Crystal  Symmetry  System  Method  Remark  Result
4H-SiC  P63mc  Cl on C's site, 4H polytype, charge +2, spin 1/2, on the hexagonal site of C, about Cs symmetry, nucleus: C with 4 Si at 1.88 to 1.89 Å, 4.38 Å from the atom with the most spin, mean of 3 alike  r²SCAN on HSE06 geometries  in a test radical the isotropic part was over 25% off the all-electron value  isotropic ¹³C hyperfine coupling a 23.0 MHz; axial ¹³C hyperfine coupling b (A∥ = a + 2b) 1.23 MHz
β-Si₃N₄  -  C_N-V_N, charge -1, spin 1/2, on the N site with 3 Si at a mean 1.73 Å and the N site with 3 Si at a mean 1.74 Å, about Cs symmetry, nucleus: C with 3 Si at 1.78 Å, part of the defect, 2.87 Å from the atom with the most spin  DD-PBE0 on HSE06 geometries  -  isotropic ¹³C hyperfine coupling a -1.38 MHz; axial ¹³C hyperfine coupling b (A∥ = a + 2b) 0.80 MHz; net spin on the atom (in its Voronoi cell) 0.007 electrons
cubic C  Fd-3m  V_C-V_C, charge +1, spin 1/2, about Cs symmetry, nucleus: C with 3 C at 1.49 to 1.50 Å, 3.07 Å from the atom with the most spin, mean of 2 alike  DD-PBE0 on HSE06 geometries  may be spin-contaminated  isotropic ¹³C hyperfine coupling a 99.3 MHz; axial ¹³C hyperfine coupling b (A∥ = a + 2b) 28.7 MHz; net spin on the atom (in its Voronoi cell) 0.276 electrons
monoclinic ZrO₂  P2₁/c  C_O center, charge +1, spin 1/2, on the O site with 3 Zr at a mean 2.09 Å, about C1 symmetry, nucleus: C with 1 O at 1.38 Å and 3 Zr at 2.28 to 2.50 Å, part of the defect and with the most spin  DD-PBE0 on HSE06 geometries  this charge is never the stable one  isotropic ¹³C hyperfine coupling a 53.9 MHz; axial ¹³C hyperfine coupling b (A∥ = a + 2b) 57.4 MHz; net spin on the atom (in its Voronoi cell) 0.616 electrons